Compound	Symmetry	Case	Functional	Remark	Average nearest-neighbor distance [Å]	Film thickness (nucleus to nucleus) [Å]	Minimum distance between any two atoms [Å]
Mg1 Te3 Zn2(11-20) surface	P3m1, trigonal	6.5 Å thick film	r2SCAN	-	2.626	4.923	2.579
L21 VMn₂Al(110) surface	-	4.1 Å thick film	PBEsol	doubtful	2.351	2.709	2.297